First-principles data

We ran DD-RSH-CAM on a Mg_La center in A-type lanthanum sesquioxide (remark: further charges may be stable) and found that its charge-state transition level (+1/+2) referenced to the VBM is 1.59 eV, its charge-state transition level (+1/+2) under the CBM is 4.71 eV, its charge-state transition level (-1/+1) referenced to the VBM is 2.14 eV and its charge-state transition level (-1/+1) under the CBM is 4.16 eV.